{"compound": "trigonal BaMg₂Sb₂(0001)/cubic SrF₂(111) interface", "method": "r²SCAN+rVV10", "work of separation per unit area [J/m²]": 0.639, "closest atomic contact across the interface [angstrom]": 1.98, "interface dipole [eV]": 0.558}